First-principles data

Ta3NbV (space group C2/m) by DFT (LDA) (remark: doubtful: it includes the strain energy of another functional's geometry) => energy of formation 0.06 eV per atom
Mn2IrAl (space group F-43m) by SCAN+rVV10 (remark: doubtful: it includes the strain energy of another functional's geometry) => energy of formation -0.49 eV per atom
TaRhNiCu (space group I-4m2) by WC (remark: doubtful: it includes the strain energy of another functional's geometry) => energy of formation -0.36 eV per atom
HfWPd2Si2 (space group Pmn2_1) by SevenNet-0 (machine-learned potential) => energy of formation -0.68 eV per atom
HfZr3Mo2Si4 (space group Amm2) by DFT-r2SCAN => energy of formation -0.84 eV per atom
Nb2VRu6Zn3 (space group Immm) by AM05 (remark: doubtful: it includes the strain energy of another functional's geometry) => energy of formation -0.21 eV per atom
La2Ir2Al2Ga (space group C2/m) by optB88-vdW => energy of formation -0.75 eV per atom
Ta8Rh (space group I4/mmm) by DFT-HSE06 => energy of formation -0.20 eV per atom
GaSn2Sb (space group I-42d) by DFT-r2SCAN => energy of formation -0.04 eV per atom
Zr4Ag4Si3Ge5 (space group I4mm) by DFT-PBEsol => energy of formation -0.46 eV per atom
Mg4ScZn5 (space group P4/mmm) by MS-PBEl (remark: doubtful: it includes the strain energy of another functional's geometry) => energy of formation -0.16 eV per atom
BeZn7Te8 (space group Amm2) by SCAN+rVV10 (remark: doubtful: it includes the strain energy of another functional's geometry) => energy of formation -0.44 eV per atom
YAl (space group Cmcm) by DFT-r2SCAN (remark: doubtful: it includes the strain energy of another functional's geometry) => energy of formation -0.47 eV per atom
IrSn2 (space group Fm-3m) by r²SCAN-L (remark: doubtful: it includes the strain energy of another functional's geometry) => energy of formation -0.27 eV per atom
Ca2WO3F4 (space group Cc) by DFT-PBEsol => energy of formation -3.13 eV per atom
K2Li2SnTe4 (space group Fmm2) by DFT-HSE06 (remark: doubtful: it includes the strain energy of another functional's geometry) => energy of formation -0.90 eV per atom
ScTaN2 (space group P63/mmc) by DFT-PBEsol => energy of formation -1.86 eV per atom
Sn2STe (space group Pmc21) by DFT-PBEsol => energy of formation -0.33 eV per atom
Zr8Al3In (space group Imm2) by MACE-MPA-0 (machine-learned potential) => energy of formation -0.33 eV per atom
Zn2As2O7 (space group P-1) by DFT (LDA) (remark: doubtful: it includes the strain energy of another functional's geometry) => energy of formation -1.53 eV per atom
NbRhNi (space group Amm2) by mBEEF (remark: doubtful: it includes the strain energy of another functional's geometry) => energy of formation -0.39 eV per atom
Cu2HgSiTe2S2 (space group Fmm2) by SCAN (remark: doubtful: it includes the strain energy of another functional's geometry) => energy of formation -0.28 eV per atom
Ca2AsH (space group P4/nmm) by DFT-r2SCAN => energy of formation -1.12 eV per atom
Fr9Bi2Sb (space group Immm) by DFT-HSE06 => energy of formation -0.29 eV per atom